Calculated properties

We ran r²SCAN+rVV10 on the etch step *ZnF + HF(g) → *ZnF-F + H (on 1 O) (HF splitting its H-F bond) on fluorinated wurtzite ZnO(0001), with 5.6 bridging F per nm² (at a site with one O that starts bonded to Zn at 1.93, Zn at 1.93, Zn at 1.93 and Zn at 1.98 Å, 1.08 nm² cell) (remark: the polar slab has an unscreened field) and found that its computed gap of the thin slab with its surface states (before the step) is 1.59 eV, its computed gap of the thin slab with its surface states (at the transition state) is 1.62 eV and its computed gap of the thin slab with its surface states (with the products adsorbed) is 1.62 eV.
We ran HSE06-D3(BJ)//r²SCAN+rVV10 on the etch step (*Ge)(*GeH)2GeH + H2O(g) → (*Ge)(*GeH)GeH(OH) + *GeH2 (H2O breaking the Ge-Ge chain bond) on Ge(110), with one H on each top Ge atom (1.36 nm² cell) (remark: its k-points omit Γ, so the gap may be too wide) and found that its computed gap of the thin slab with its surface states (before the step) is 2.47 eV, its highest occupied level of the slab (before the step, relative to vacuum) is -5.13 eV, its lowest unoccupied level of the slab (before the step, relative to vacuum) is -2.66 eV, its computed gap of the thin slab with its surface states (at the transition state) is 2.38 eV and its computed gap of the thin slab with its surface states (with the products adsorbed) is 2.44 eV.
When the reaction H2O(g) + CH3* → OH* + CH4(g) (exchange with a surface group; the molecule's H atom bonds to the surface group's C atom, and the rest of the molecule stays on the surface) at a surface Ga atom on otherwise clean GaN(11-20) (a neighbouring N bears H, 1.14 nm² cell) is calculated with HSE06-D3(BJ)//r²SCAN+rVV10 (remark: its k-points omit Γ, so the gap may be too wide), the computed gap of the thin slab with its surface states (before the step) is 3.47 eV, the highest occupied level of the slab (before the step, relative to vacuum) is -6.12 eV, the lowest unoccupied level of the slab (before the step, relative to vacuum) is -2.65 eV, the computed gap of the thin slab with its surface states (after the step, with any gaseous product gone) is 3.12 eV, the highest occupied level of the slab (after the step, with any gaseous product gone, relative to vacuum) is -6.34 eV and the lowest unoccupied level of the slab (after the step, with any gaseous product gone, relative to vacuum) is -3.22 eV.
We ran HSE06-D3(BJ)//r²SCAN+rVV10 on the etch step (*N)2SiF2 + HF(g) → (*N)SiF3 + *NH (HF breaking the Si-N back bond; once the site has reacted with 1 HF; the site also has a dative bond to *NH) on a-Si3N4 surface at coverages of 4.3 nm⁻² for NH2 and 4.3 nm⁻² for NH (at the Si that starts bonded to F at 1.64, F at 1.68, N at 1.86, N at 1.96 and N at 1.97 Å, whose 1.86 Å bond breaks, 1.16 nm² cell) (remark: its edge-sharing tetrahedra may be unusually reactive; one patch of a glass that a learned potential made; one site of one small amorphous model; the surface is metastable, as it has a lower form) and found that its computed gap of the thin slab with its surface states (after the step, with any gaseous product gone) is 4.91 eV, its highest occupied level of the slab (after the step, with any gaseous product gone, relative to vacuum) is -5.86 eV and its lowest unoccupied level of the slab (after the step, with any gaseous product gone, relative to vacuum) is -0.95 eV.
When the etch step (*O)SiF3 + HF(g) + H2O(g) → *OH + H2O(g) + SiF4(g) (HF breaking the last Si-O back bond, with H2O as the proton's relay; once the site has reacted with 2 HF) on SiO2(101) (α-cristobalite, 4.9 F/nm²) (1.63 nm² cell) is calculated with HSE06-D3(BJ)//r²SCAN+rVV10 (remark: the saddle covers only a later part of the step), the computed gap of the thin slab with its surface states (at the transition state) is 8.17 eV.
We ran HSE06-D3(BJ)//r²SCAN+rVV10 on the etch step (*Si)GeH2Cl + HCl(g) → *SiH + GeH2Cl2(g) (HCl breaking the last Ge-Si back bond) on Si(111), with one H on each top Si atom (1.15 nm² cell) (remark: its k-points omit Γ, so the gap may be too wide) and found that its computed gap of the thin slab with its surface states (before the step) is 1.85 eV, its highest occupied level of the slab (before the step, relative to vacuum) is -5.58 eV, its lowest unoccupied level of the slab (before the step, relative to vacuum) is -3.72 eV, its computed gap of the thin slab with its surface states (at the transition state) is 1.85 eV, its computed gap of the thin slab with its surface states (after the step, with any gaseous product gone) is 1.85 eV and its highest occupied level of the slab (after the step, with any gaseous product gone, relative to vacuum) is -5.27 eV.
We ran HSE06-D3(BJ)//r²SCAN+rVV10 on the etch step (*Ge)2(*GeH)SiH + H(g) → (*Ge)(*GeH)SiH2 + *Ge• (H• breaking the Si-Ge back bond, from the Si side) on (100)-oriented Si0.5Ge0.5 with a 2×1 surface whose dimer atoms each carry one H (at a site with one Si that starts bonded to H at 1.49, Ge at 2.38, Ge at 2.39 and Ge at 2.45 Å, whose 2.39 Å bond breaks, 1.22 nm² cell) (remark: its k-points omit Γ, so the gap may be too wide; one random arrangement of the alloy) and found that its computed gap of the thin slab with its surface states (before the step) is 2.07 eV, its highest occupied level of the slab (before the step, relative to vacuum) is -5.27 eV, its lowest unoccupied level of the slab (before the step, relative to vacuum) is -3.20 eV and its computed gap of the thin slab with its surface states (with the products adsorbed) is 0.96 eV.
We ran HSE06-D3(BJ)//r²SCAN+rVV10 on the etch step *OH + *OH → *O + H2O(g) (H2O forming from OH and a neighbouring OH; once the site has reacted with 2 HCl) on bare MgO(100) (1.41 nm² cell) and found that its computed gap of the thin slab with its surface states (after the step, with any gaseous product gone) is 3.91 eV, its highest occupied level of the slab (after the step, with any gaseous product gone, relative to vacuum) is -6.50 eV and its lowest unoccupied level of the slab (after the step, with any gaseous product gone, relative to vacuum) is -2.59 eV.
When the etch step *InF2 + HF(g) → *InF2-F + H (on 1 O) (HF splitting its H-F bond) on fluorinated cubic bixbyite In2O3(111) (bridging F: 3.4 nm⁻²) (1.78 nm² cell) is calculated with HSE06-D3(BJ)//r²SCAN+rVV10, the computed gap of the thin slab with its surface states (before the step) is 2.70 eV, the highest occupied level of the slab (before the step, relative to vacuum) is -7.98 eV, the lowest unoccupied level of the slab (before the step, relative to vacuum) is -5.27 eV and the computed gap of the thin slab with its surface states (with the products adsorbed) is 2.72 eV.
When the reaction InCH3(g) → InCH3* (adsorption of a growth species) on H-covered AlN(000-1) (H on three top atoms in four, 1.00 nm² cell) is calculated with r²SCAN+rVV10 (remark: its k-points omit Γ, so the gap may be too wide), the computed gap of the thin slab with its surface states (before adsorption) is 3.59 eV and the computed gap of the thin slab with its surface states (with the molecule adsorbed) is 2.11 eV.
We ran HSE06-D3(BJ)//r²SCAN+rVV10 on the etch step (*C)SiH3 + H(g) → *CH + SiH3(g) (H• breaking the last Si-C back bond, from the C side; once the site has reacted with 2 H2) on SiC (4H polytype, (0001) surface, each top Si singly H-terminated) (0.98 nm² cell) (remark: may include the relief of strain in an etched pit; on the hexagonally stacked one of this polytype's two terraces) and found that its computed gap of the thin slab with its surface states (after the step, with any gaseous product gone) is 3.41 eV, its highest occupied level of the slab (after the step, with any gaseous product gone, relative to vacuum) is -6.42 eV and its lowest unoccupied level of the slab (after the step, with any gaseous product gone, relative to vacuum) is -3.01 eV.
We ran HSE06-D3(BJ)//r²SCAN+rVV10 on the reaction Sb (adatom) + Si (top layer) → Sb (top layer) + Si (adatom) (incorporation of an adatom) on clean Si(001)-2×1, strained by +3.0% in its plane (2.51 nm² cell) (remark: a bare dimer is flat rather than buckled in some state; its k-points omit Γ, so the gap may be too wide; on this stretched face a flat dimer may be lower) and found that its computed gap of the thin slab with its surface states (with Sb as an adatom) is 0.61 eV, its highest occupied level of the slab (with Sb as an adatom, relative to vacuum) is -5.10 eV, its lowest unoccupied level of the slab (with Sb as an adatom, relative to vacuum) is -4.49 eV, its computed gap of the thin slab with its surface states (with Sb in the top layer, and the Si atom that it displaced as an adatom nearby) is 0.69 eV, its highest occupied level of the slab (with Sb in the top layer, and the Si atom that it displaced as an adatom nearby, relative to vacuum) is -5.13 eV and its lowest unoccupied level of the slab (with Sb in the top layer, and the Si atom that it displaced as an adatom nearby, relative to vacuum) is -4.44 eV.
When a neutral P atom on N's site in H-covered AlN(0001)-2×2 with N adatoms (1.00 nm² cell) is calculated with HSE06-D3(BJ)//r²SCAN+rVV10 (remark: its k-points omit Γ, so the gap may be too wide), the computed gap of the thin slab with its surface states (with P in the fourth atomic layer) is 4.30 eV, the highest occupied level of the slab (with P in the fourth atomic layer, relative to vacuum) is -6.09 eV, the lowest unoccupied level of the slab (with P in the fourth atomic layer, relative to vacuum) is -1.79 eV, the computed gap of the thin slab with its surface states (with P in the sixth atomic layer) is 4.60 eV, the highest occupied level of the slab (with P in the sixth atomic layer, relative to vacuum) is -6.37 eV and the lowest unoccupied level of the slab (with P in the sixth atomic layer, relative to vacuum) is -1.77 eV.
When the reaction Al(CH3)3(g) → Al(CH3)2* + CH3* (dissociative adsorption; Al(CH3)2 goes to the P atom and CH3 to the In atom) at two bonded surface atoms (bare In and bare P) on clean (110) surface of InP (1.47 nm² cell) is calculated with HSE06-D3(BJ)//r²SCAN+rVV10 (remark: its k-points omit Γ, so the gap may be too wide), the computed gap of the thin slab with its surface states (before the step) is 2.37 eV, the highest occupied level of the slab (before the step, relative to vacuum) is -5.83 eV, the lowest unoccupied level of the slab (before the step, relative to vacuum) is -3.46 eV, the computed gap of the thin slab with its surface states (at the transition state) is 2.43 eV and the computed gap of the thin slab with its surface states (with the products adsorbed) is 2.45 eV.